| Crystal | Symmetry | experimental value | Method | Unit-cell parameter a [Å] |
|---|---|---|---|---|
| zinc-blende gallium phosphide | F-43m | a = 5.45 Å (300 K) | r2SCAN-L | 5.458 |